Computed values

Calculations on anatase-type TiO$_2$ with Ti-site co-doping by 1 La and 1 Sb per 8 formula units (lowest arrangement found, stress-free, space group P1) with r²SCAN+rVV10 (remark: not checked against measurements) yield a shortest lattice constant of 3.781 Å, a middle lattice constant of 3.861 Å, a longest lattice constant of 10.433 Å, a volume per formula unit of 38.07 Å³ and a largest displacement from an ideal site of 0.76 Å.